transition-state theory on rev-vdW-DF2//r2SCAN+rVV10 (no better than guessing on published processes) predicts that the initial uptake of tetrakis(dimethylamido)hafnium after the inhibitor (dimethylamino)trimethylsilane (100 Pa; a full layer wherever it stays) on bare TiN(100) versus amorphous HfO2 with 6.7 OH per nm² (partial pressure of the precursor: 10 Pa) (remark: this method missed its lab check on sticking probabilities; first steps on ideal surfaces, not a film's selectivity; one patch of a glass that a learned potential made; the limits are for a further step that takes 1 s or no time; this approach missed its lab check on selectivity; uptake on HfO2 is rough; uptake on TiN(100) may be too high) has a lower bound of log10 of the TiN(100)-to-HfO2 uptake-rate ratio at 150 °C of 7.3, a lower bound of log10 of the TiN(100)-to-HfO2 uptake-rate ratio at 250 °C of 8.0, an upper estimate of the log10 relative uptake rate, TiN (100) versus HfO2, at 150 °C of 20.2 and an upper estimate of the log10 relative uptake rate, TiN (100) versus HfO2, at 250 °C of 18.4.